First-principles data

RhCu₆Zn in P6̄m2 / r2SCAN / bare Drude plasma energy 4.48 eV / lowest principal unscreened plasma frequency 3.97 eV / localized surface plasmon resonance quality factor −ε1/ε2 at 633 nm 0.71 / fraction of incident sunlight absorbed by an opaque specimen 29 % / luminous transmittance of a 10 nm thick film 24 % / width of the energy range where the principal components of Re ε differ in sign 0.00 eV
ScNi₂Ir in P4/mmm / r2SCAN / bare Drude plasma energy 4.88 eV / lowest principal unscreened plasma frequency 4.58 eV / energy of the lowest-lying plasmon 11.49 eV / fraction of incident sunlight absorbed by an opaque specimen 39 % / luminous transmittance of a 10 nm thick film 15 % / width of the energy range where the principal components of Re ε differ in sign 0.00 eV